- TaTiSbO6 (P-1, no. 2), gap: HSE06, wavelength: 266, period: 100, width: 30, height: 292: r2SCAN with the gap of HSE06, with independent particles film's refractive index n at 266 nm 3.00, film's extinction coefficient k at 266 nm 0.45